* Ac4Mg3Cd (P4/mmm): r2SCAN meta-GGA E_form -0.16 eV per atom
* C5H7CdCl2N3O3 (P-1): r2SCAN+rVV10 nitrogen 2p occupation number per atom 3.4, occupied N 2p band center relative to the valence band maximum -5.36 eV, hydrogen 1s occupation number per atom 0.5, occupied H 1s band center relative to the valence band maximum -7.04 eV, chlorine 3p occupation number per atom 5.7, occupied Cl 3p band center relative to the valence band maximum -1.56 eV
* La4Mn3RuSi4 (P-4m2): r2SCAN meta-GGA μ_0M_s 0.086 T, spin polarization of the density of states at the Fermi level 0.0 %
* Ag4SbSe4 (C2/m): r2SCAN+rVV10 ε2^inter(3 eV) 15, ε2^inter(5 eV) 5.9
* Cs8Sb2Te (Immm): r2SCAN+rVV10 D_calc 4.36 g/cm^3
* La4MnGa12 (Im-3m): r2SCAN meta-GGA mean atoms-in-molecules (AIM) charge on La 1.32 e, mean atoms-in-molecules (AIM) charge on Mn 0.39 e, mean atoms-in-molecules (AIM) charge on Ga -0.47 e
* Ag2F9Rb3 (P-3m1): r2SCAN meta-GGA rubidium 4p occupation number per atom 6.0, occupied Rb 4p band center relative to the valence band maximum -7.59 eV, silver 4d occupation number per atom 8.9, occupied Ag 4d band center relative to the valence band maximum -3.46 eV, fluorine 2p occupation number per atom 5.6, occupied F 2p band center relative to the valence band maximum -2.21 eV
* NbPtTa2 (P42/mmc): r2SCAN meta-GGA shear elastic modulus 102 GPa, modulus of elasticity in tension 267 GPa, Poisson's ratio σ 0.31, D_calc 15.7 g/cm^3, bulk modulus −V(∂P/∂V) 232 GPa, A^U 0.70
* Ba5TaN5 (Pbcm): r2SCAN meta-GGA electric field gradient (EFG) Vzz at tantalum nuclei -14.0 ×10²¹ V/m², Ta-site field-gradient asymmetry parameter 0.71, absolute value of eQV_zz/h at the tantalum nucleus 1074 MHz, highest Ta NQR frequency 218 MHz
* Fe5Te4 (C2/m): r2SCAN meta-GGA N(EF) including spin-orbit coupling 0.37 per eV per atom
* cesium orthoarsenate (Cs3AsO4) (Pnma): r2SCAN shifted to the HSE06 gap refractive index n along [100] at λ = 589 nm 1.70, RI at 589 nm (along b) 1.69, nc(589 nm) 1.70
* Au8Ba3 (Immm): r2SCAN meta-GGA color coordinate L* 73, a* coordinate in CIELAB color space 3, b* 9, C* 9